Calculated properties

PBEsol predicts that GeO$_{3}$Zr in R3m, no. 160 has a polycrystalline shear modulus in the Voigt-Reuss-Hill approximation of 40.66 GPa, a Hill-averaged Young's modulus of 109.2 GPa, a c$_{11}$ of 234.1 GPa, a c$_{12}$ of 141.1 GPa and a c$_{13}$ of 78.19 GPa.
SevenNet-0 (machine-learned potential) gives Ir$_{8}$Mo in I4/mmm, no. 139 a polycrystalline shear modulus in the Voigt-Reuss-Hill approximation of 76.46 GPa, a Hill-averaged Young's modulus of 212.4 GPa, a c$_{11}$ of 447.3 GPa, a c$_{12}$ of 232.2 GPa, a c$_{13}$ of 286.2 GPa and a c$_{33}$ of 376.8 GPa.